low-density a-InGaZnO4 model with ρ = 5.24 g·cm⁻³, Zn atom (neighbours O at 1.88, 1.90 and 1.91 Å; nearest metal Zn at 2.79 Å; 2.65 Å from the defect) at an O vacancy (charge +2; the missing O was bonded to 1 In, 1 Ga and 1 Zn; nearest metals In at 2.2 Å, Zn at 2.7 Å, Ga at 2.8 Å, Zn at 3.0 Å and Zn at 3.2 Å) by r²SCAN (remark: not checked against measurements; a learned potential made the glass; without the cell's charged background, about 0.2 eV higher per unit of positive charge; with the core hole its sign may differ) => initial-state Zn 1s core-level binding energy shift relative to the Zn average in the defect-free film 0.42 eV, initial-state Zn 1s core-level binding energy shift relative to the same atom in the defect-free structure 0.73 eV